Computed values

Within r2SCAN, Li2SrCl4 (space group I-4) is found to have a shear modulus μ of 13 GPa and a Young's modulus of 34 GPa.
Within r2SCAN, cubic Ti8ON7 (space group Fm-3m, #225) is found to have a cell volume per atom of 10 Å^3/atom.
Within r2SCAN, the (121) orthorhombic AuCa2Si2 surface (space group Immm, #71) is found to have a γ_surf of 0.7 J m⁻².
Within r2SCAN, pyrochlore V2Dy2O7 is found to have a formation energy per atom of -3.3 eV atom⁻¹.
Within r2SCAN, the (10-10) surface of Ba5Pt2O9 (space group P321) is found to have a γ_surf of 0.9 J m⁻².
orthorhombic RuYB2 (space group Pnma, #62) was studied in r2SCAN, where its magnetic moment equals 0.0 μB/atom.
tetragonal Be3ZnSe4 (space group I-42m, #121) was studied in AFQMC on the volume (with the RPA's size correction), where its V_AFQMC equals 18.32 Å^3/atom, its auxiliary-field quantum Monte Carlo correction to the volume equals -0.9 % and its bulk modulus from auxiliary-field quantum Monte Carlo equals 79.7 GPa.
Within r2SCAN, AlB2-type YB2 (space group P6/mmm, #191) is found to have a bulk elastic modulus of 167 GPa.
Within r2SCAN, the (100) CsCl-type MgO surface is found to have a γ_surf of 0.7 J m⁻². In experiments on MgO (periclase, Fm-3m), the surface energy is 1.2 J/m² (single crystal, (100) face, 298 K, cleavage).
Within r2SCAN, orthorhombic Rh2Sm2Na (space group Immm, #71) is found to have a D_calc of 7.90 g cm⁻³, a formation energy with respect to competing phases of 174 meV/atom and an electronic DOS g(EF) of 0.37 per eV per atom.
monoclinic BaTe4O9 (space group C2/c, #15) was studied in r2SCAN, where its bulk elastic modulus equals 34 GPa.
Within r2SCAN, Hf3ZrN (space group C2/m) is found to have a cell volume per atom of 19 Å^3/atom.
Within r2SCAN, triclinic ZnCu2SiTeSe3 (space group P1, #1) is found to have a cell volume per atom of 22 Å^3/atom.
the (111) cubic Al8Fe5 surface (space group I-43m, #217) was studied in r2SCAN, where its γ_surf equals 1.8 J m⁻².
Within r²SCAN0, orthorhombic ScGeTe4 (space group Cmc21, #36) is found to have a magnetic moment of 0.0 μB/atom.
double perovskite MoNiBa2O6 was studied in r2SCAN, where its calculated energy band gap equals 2.3 eV.
Within HSE06, orthorhombic CrAlMgO4 (space group Imma, #74) is found to have a formation energy per atom of -2.8 eV atom⁻¹.
Within HSE06, monoclinic Be2ZnTe3 (space group Cc, #9) is found to have a magnetic moment of 0.0 μB/atom.
Within r2SCAN, cubic Al16Rh7Zr6 (space group Fm-3m, #225) (remark: the magnetic order is undecided) is found to have a maximum local moment m_max of 0.17 μB, a volume magnetization μ0M of 0.06 T and an unsigned degree of spin polarisation at EF of 9 %.
Within r2SCAN, Ti4SiC3 MAX phase is found to have a calculated energy band gap of 0.0 eV.
triclinic C7H2N2S2F3 (space group P-1, #2) was studied in HSE06+D3, where its formation energy per atom equals -0.2 eV atom⁻¹.
monoclinic Ca5B2 (space group C2/c, #15) (spin-unpolarized) was studied in r2SCAN, where its D_calc equals 1.99 g cm⁻³, its cohesive energy equals 2.99 eV atom⁻¹ and its electronic DOS g(EF) equals 0.358 per eV per atom.
Within vdW-DF3-opt2, 1T-TiTe2 (space group P-3m1, #164) is found to have a magnetic moment of 0.0 μB/atom.
the (100) cubic Laves phase Pt2Ca surface was studied in r2SCAN, where its work function Φ equals 3.5 eV.